First-principles data

## AgAlGeTe$_4$ [I-4]
r²SCAN+SOC results
remark: The undoped crystal's own electrons and holes change the coefficient by 10 μV/K or more up to 10¹⁸ per cm³ at 600 K and up to 10¹⁹ at 900 K, and the second set's often at heavier doping and lower temperature too. Those values hang on the gap, and on giving electrons and holes the same relaxation time. r2SCAN usually makes a gap too narrow. HSE06 gives these bands a gap of 0.88 eV
relaxation-time-normalized electrical conductivity of the undoped crystal at room temperature: 6.2e-05 ×10¹⁸ per Ω m s
relaxation-time-normalized electrical conductivity of the undoped crystal at 600 K: 0.020 ×10¹⁸ per Ω m s
relaxation-time-normalized electrical conductivity of the undoped crystal at 900 K: 0.20 ×10¹⁸ per Ω m s

## Sr2CaTe3 [P-3m1]
r²SCAN+rVV10 and r²SCAN results
average longitudinal optical (LO) phonon energy: 23 meV

## ordered Mg$_{0.75}$Hg$_{0.25}$Se [P-43m]
r²SCAN+rVV10 results
per-axis rms displacement of Mg atoms from equilibrium at 298 K: 0.134 angstrom
per-axis rms displacement of Hg atoms from equilibrium at 298 K: 0.165 angstrom
per-axis rms displacement of Se atoms from equilibrium at 298 K: 0.127 angstrom

## spodiosite-type Ca$_2$CrO$_4$Cl
r²SCAN+U results
√⟨u_a²⟩ of Ca at 298 K: 0.093 angstrom
rms vibrational amplitude of Ca in the b direction at 298 K: 0.086 angstrom
root mean square atomic displacement (Ca, ∥ c, 298 K): 0.099 angstrom
√⟨u_a²⟩ of Cr at 298 K: 0.070 angstrom
rms vibrational amplitude of Cr in the b direction at 298 K: 0.074 angstrom
root mean square atomic displacement (Cr, ∥ c, 298 K): 0.074 angstrom

## barium yttrium tantalate (Ba$_2$YTaO$_6$) [Fm-3m], holes
HSE06+SOC results
maximum PF/τ at room temperature: 35 ×10¹⁰ W/(m K² s)
maximum PF/τ at 600 K: 62 ×10¹⁰ W/(m K² s)
maximum PF/τ at 900 K: 76 ×10¹⁰ W/(m K² s)

## In$_3$Ta$_3$O$_6$(BO$_3$)$_2$ [P-62m]
r²SCAN results
refractive index n$_⊥$ for polarisation normal to c: 2.300
n (E ∥ c): 2.354

## La3MoO6 [R-3], at 300 K
r²SCAN+U results
frequency at which the normalised accumulated lattice thermal conductivity for 100 nm crystallites reaches 50%: 60 cm⁻¹
frequency at which the normalised accumulated lattice thermal conductivity for 100 nm crystallites reaches 90%: 151 cm⁻¹

## In2CrTeO8 [Cmmm, no. 65], at 300 K
r²SCAN results
upper cut-off frequency enclosing 50% of the integrated spectral thermal conductivity κ(ω): 87 cm⁻¹
upper cut-off frequency enclosing 90% of the integrated spectral thermal conductivity κ(ω): 213 cm⁻¹

## cuprite cuprous oxide, electrons as charge carriers
r²SCAN+SOC results
remark: The undoped crystal's own electrons and holes change the coefficient by 10 μV/K or more up to 10¹⁹ per cm³ at 900 K, and the second set's often at heavier doping and lower temperature too. Those values hang on the gap, and on giving electrons and holes the same relaxation time. r2SCAN usually makes a gap too narrow. HSE06 gives these bands a gap of 1.92 eV
Seebeck coefficient at 900 K and a carrier concentration of 1e+18 cm⁻³: -258 μV/K
Seebeck coefficient at 900 K and a carrier concentration of 1e+19 cm⁻³: -401 μV/K
Seebeck coefficient at 900 K and a carrier concentration of 1e+20 cm⁻³: -237 μV/K
Seebeck coefficient at 900 K and a carrier concentration of 1e+21 cm⁻³: -83 μV/K

## PdSb$_2$S$_4$ [P2$_1$/c]
r²SCAN+rVV10 results
volume per atom: 23 Å3/atom

## ZnAlBS$_4$ [I-4], holes
r²SCAN+SOC results
Seebeck coefficient at 600 K and a carrier concentration of 1e+18 cm⁻³: 778 μV/K
Seebeck coefficient at 600 K and a carrier concentration of 1e+19 cm⁻³: 580 μV/K
Seebeck coefficient at 600 K and a carrier concentration of 1e+20 cm⁻³: 383 μV/K
Seebeck coefficient at 600 K and a carrier concentration of 1e+21 cm⁻³: 196 μV/K

## Cs$_2$Li$_3$GaO$_4$ [Ibam], at 300 kelvin
r²SCAN results
lattice thermal conductivity (κ$_l$) along [100]: 4.6 W/(m·K)
b-axis lattice thermal conductivity: 4.0 W/(m·K)
c-axis lattice thermal conductivity: 0.85 W/(m·K)

## ordered CdSnSb$_{0.5}$P$_{1.5}$ [C2]
HSE06+SOC results
undoped Seebeck coefficient at 600 K: -463 μV/K
undoped Seebeck coefficient at 900 K: -296 μV/K

## rock-salt zirconium carbide [Fm-3m]
HSE06+SOC results
relaxation-time-normalized electrical conductivity of the undoped crystal at room temperature: 240 ×10¹⁸ per Ω m s
relaxation-time-normalized electrical conductivity of the undoped crystal at 600 K: 240 ×10¹⁸ per Ω m s
relaxation-time-normalized electrical conductivity of the undoped crystal at 900 K: 240 ×10¹⁸ per Ω m s

## Ag$_2$HgSnS$_4$ [I-42m], electrons as charge carriers
HSE06+SOC results
Seebeck coefficient at 600 K and a carrier concentration of 1e+18 cm⁻³: -334 μV/K
Seebeck coefficient at 600 K and a carrier concentration of 1e+19 cm⁻³: -156 μV/K
Seebeck coefficient at 600 K and a carrier concentration of 1e+20 cm⁻³: -51 μV/K

## Cu$_2$MnGaS$_4$ [I-42m], at 300 kelvin
r²SCAN results
remark: metallic, and in good metals electrons carry most of the heat; the lattice part leaves out scattering by electrons, so may be too high
lattice thermal conductivity (κ$_l$) along [100]: 12 W/(m·K)
b-axis lattice thermal conductivity: 12 W/(m·K)
c-axis lattice thermal conductivity: 12 W/(m·K)

## hexagonal barium aluminate [P6$_3$], Al 2p3/2
HSE results
binding energy below the valence band edge: 70.26 eV

## Ag$_2$CdSiSe$_2$S$_2$ [C2], at 300 kelvin
r²SCAN results
upper cut-off frequency enclosing 50% of the integrated spectral thermal conductivity κ(ω): 22 cm⁻¹
upper cut-off frequency enclosing 90% of the integrated spectral thermal conductivity κ(ω): 89 cm⁻¹

## chalcopyrite CdSiSb$_2$, at 300 kelvin
r²SCAN+rVV10 results
percentage ratio of third-order to harmonic forces under classical thermal sampling: 19
100 × τ$_{4ph}$⁻¹/τ$_{total}$⁻¹ for heat-carrying modes: 20
percentage of lattice thermal conductivity from wave-like tunnelling: 2

## PdCr2O6 [Pnnm], at 300 K
r²SCAN+U results
upper cut-off frequency enclosing 50% of the integrated spectral thermal conductivity κ(ω): 87 cm⁻¹
upper cut-off frequency enclosing 90% of the integrated spectral thermal conductivity κ(ω): 217 cm⁻¹

## ScSe$_2$ [C2/m], holes
HSE06+SOC results
Seebeck coefficient at 600 K and a carrier concentration of 1e+18 cm⁻³: 695 μV/K
Seebeck coefficient at 600 K and a carrier concentration of 1e+19 cm⁻³: 497 μV/K
Seebeck coefficient at 600 K and a carrier concentration of 1e+20 cm⁻³: 303 μV/K
Seebeck coefficient at 600 K and a carrier concentration of 1e+21 cm⁻³: 133 μV/K

## LaHBr$_2$ [P6$_3$/mmc]
r²SCAN+rVV10 and r²SCAN results
hole Fröhlich parameter α$_h$: 4.03
binding energy of the hole polaron: 169 meV
polaron-renormalised hole mass: 9.5 m_e
average longitudinal optical (LO) phonon energy: 39 meV

## MgBeTe$_2$ [Pmn2$_1$], holes
r²SCAN+SOC results
Seebeck coefficient at room temperature and a carrier concentration of 1e+18 cm⁻³: 423 μV/K
Seebeck coefficient at room temperature and a carrier concentration of 1e+19 cm⁻³: 234 μV/K
Seebeck coefficient at room temperature and a carrier concentration of 1e+20 cm⁻³: 98 μV/K
Seebeck coefficient at room temperature and a carrier concentration of 1e+21 cm⁻³: 33 μV/K

## MgBe$_2$S$_3$ [Cc], electrons as charge carriers
r²SCAN+SOC results
Seebeck coefficient at 900 K and a carrier concentration of 1e+18 cm⁻³: -555 μV/K
Seebeck coefficient at 900 K and a carrier concentration of 1e+19 cm⁻³: -360 μV/K
Seebeck coefficient at 900 K and a carrier concentration of 1e+20 cm⁻³: -191 μV/K

## high-pressure monoclinic niobium trisulfide
r²SCAN+rVV10 results
frequency of the highest phonon mode: 520 cm⁻¹
DOS-weighted average phonon frequency ω$_{av}$: 260 cm⁻¹
Θ$_D$ from the first moment of the phonon DOS: 499 K
max. phononic bandgap width: 60 cm⁻¹
E$_{ZPE}$: 48.3 meV atom⁻¹
constant-volume specific heat capacity at 298 K: 0.457 J g⁻¹ K⁻¹

## YbCd$_2$Sb$_2$ [P-3m1], holes
r²SCAN+SOC results
remark: The undoped crystal's own electrons and holes change the coefficient by 10 μV/K or more up to 10²¹ per cm³ at 300 K, up to 10²¹ at 600 K and up to 10²¹ at 900 K, and the second set's often at heavier doping and lower temperature too. Those values, of which some even have their sign reversed, hang on the overlap, and on giving electrons and holes the same relaxation time. r2SCAN can close a real gap
Seebeck coefficient at 600 K and a carrier concentration of 1e+18 cm⁻³: -69 μV/K
Seebeck coefficient at 600 K and a carrier concentration of 1e+19 cm⁻³: -69 μV/K
Seebeck coefficient at 600 K and a carrier concentration of 1e+20 cm⁻³: -70 μV/K
Seebeck coefficient at 600 K and a carrier concentration of 1e+21 cm⁻³: -77 μV/K

## AgZn$_2$GaSe$_4$ [I-42m], holes
HSE06+SOC results
maximum PF/τ at room temperature with a Seebeck coefficient of at least 100 μV/K in magnitude: 7.6 ×10¹⁰ W/(m K² s)

## CrPSe$_3$S [C2/m]
r²SCAN+rVV10 results
frequency of the highest phonon mode: 487 cm⁻¹
highest LO phonon frequency at Γ: 479 cm⁻¹
DOS-weighted average phonon frequency ω$_{av}$: 216 cm⁻¹
Θ$_D$ from the first moment of the phonon DOS: 414 K
max. phononic bandgap width: 118 cm⁻¹
E$_{ZPE}$: 40.1 meV atom⁻¹

## RbLiHfS3 [Cmcm], at 600 K
r²SCAN results
κ-weighted median phonon group velocity for transport along the least conductive direction: 1.6 km s⁻¹
median lifetime of heat-carrying phonons along the direction of lowest thermal conductivity: 11 ps

## CaGe2O5 [Pbam]
r²SCAN results
Raman shift Δν̃ of the most intense peak: 648 cm⁻¹
integrated intensity of the strongest Raman line as a percentage of the total: 30
Raman scattering efficiency of the most intense mode: 66 ×10⁻⁹ per cm per sr
total Raman scattering efficiency S: 220 ×10⁻⁹ per cm per sr
average electronic dielectric constant: 3.64

## SrCaLaBiO6 [Pc]
r²SCAN results
per-axis rms displacement of Sr atoms from equilibrium at 0 K: 0.042 angstrom
per-axis rms displacement of Ca atoms from equilibrium at 0 K: 0.044 angstrom
per-axis rms displacement of La atoms from equilibrium at 0 K: 0.035 angstrom
per-axis rms displacement of Bi atoms from equilibrium at 0 K: 0.027 angstrom
per-axis rms displacement of O atoms from equilibrium at 0 K: 0.061 angstrom

## scandium iodide (ScI$_3$) [R-3], electrons as charge carriers
HSE06+SOC results
Seebeck coefficient at 900 K and a carrier concentration of 1e+18 cm⁻³: -807 μV/K
Seebeck coefficient at 900 K and a carrier concentration of 1e+19 cm⁻³: -609 μV/K
Seebeck coefficient at 900 K and a carrier concentration of 1e+20 cm⁻³: -410 μV/K
Seebeck coefficient at 900 K and a carrier concentration of 1e+21 cm⁻³: -210 μV/K